Simulation summary

Formula & Space group & Case & Functional & Remark & Result \\
\hline
WIrCo2 & Cmcm & biaxially strained by +0.8% in the (010) plane & PBEsol & - & a 5.334 angstrom; lattice constant b 8.893 angstrom; unit-cell edge length c 4.184 angstrom; crystal density 16.53 g/cm3; average nearest-neighbor distance 2.522 angstrom; shortest bond length from W to its first coordination sphere 2.521 angstrom \\
Co2Al3 & P-3m1 & biaxially strained by +2% in the (11-20) plane & r²SCAN & - & a 4.034 angstrom; unit-cell edge length c 4.931 angstrom; crystal density 4.833 g/cm3; average nearest-neighbor distance 2.417 angstrom; shortest bond length from Co to its first coordination sphere 2.398 angstrom; d_max from Co to its first coordination shell 2.747 angstrom \\
Co8P8Te5Se3 & P1 & -2% biaxial strain in the (001) plane & HSE06 & - & a 5.603 angstrom; lattice constant b 5.706 angstrom; unit-cell edge length c 11.54 angstrom; crystal density 7.176 g/cm3; average nearest-neighbor distance 2.269 angstrom; shortest bond length from Se to its first coordination sphere 2.328 angstrom \\
C2Cl4N3P & Cmcm & P = 1 GPa & HSE06+D3 & - & a 6.974 angstrom; lattice constant b 12.70 angstrom; unit-cell edge length c 8.496 angstrom; crystal density 2.108 g/cm3; average nearest-neighbor distance 1.550 angstrom; shortest bond length from N to its first coordination sphere 1.303 angstrom \\
Mg8Ag6AlSn & I4/mmm & - & r²SCAN & doubtful: the k-mesh, or the interpolation on it, may be too coarse & a 4.707 angstrom; unit-cell edge length c 27.18 angstrom \\
Zr3Ir2Cu & Cmmm & -1.5% uniaxial strain along [001] & r²SCAN & - & a 4.606 angstrom; lattice constant b 13.88 angstrom; unit-cell edge length c 3.300 angstrom; crystal density 11.36 g/cm3; average nearest-neighbor distance 2.827 angstrom; shortest bond length from Cu to its first coordination sphere 2.820 angstrom \\
PbVS3 & Cmc2_1 & spin polarisation off & PBEsol & - & a 6.503 angstrom; lattice constant b 11.34 angstrom; unit-cell edge length c 5.368 angstrom; crystal density 5.948 g/cm3; average nearest-neighbor distance 2.388 angstrom \\
La8Pd2Se2S3O & C2/m & at 4.5 GPa & r²SCAN & - & a 14.28 angstrom; lattice constant b 8.078 angstrom; unit-cell edge length c 8.277 angstrom; crystal density 6.739 g/cm3; average nearest-neighbor distance 2.822 angstrom; shortest bond length from Se to its first coordination sphere 2.952 angstrom \\
SrYMg4Pt2 & Amm2 & - & r²SCAN & - & a 8.267 angstrom; lattice constant b 4.215 angstrom; unit-cell edge length c 10.57 angstrom; crystal density 5.983 g/cm3; average nearest-neighbor distance 2.816 angstrom; shortest bond length from Y to its first coordination sphere 3.010 angstrom \\
Ba3Pb5O8 & I4mm & - & r²SCAN & - & a 8.573 angstrom; unit-cell edge length c 8.781 angstrom; crystal density 8.111 g/cm3; average nearest-neighbor distance 2.352 angstrom \\
CaNbB4 & P6/mmm & - & PBEsol & - & a 3.097 angstrom; unit-cell edge length c 7.414 angstrom; crystal density 4.751 g/cm3; average nearest-neighbor distance 2.052 angstrom \\
Ba2SnTe3 & C2/c & -1.5% biaxial strain in the (001) plane & HSE06 & - & a 15.08 angstrom; lattice constant b 6.849 angstrom; unit-cell edge length c 9.767 angstrom; crystal density 5.392 g/cm3; average nearest-neighbor distance 3.226 angstrom; shortest bond length from Ba to its first coordination sphere 3.429 angstrom \\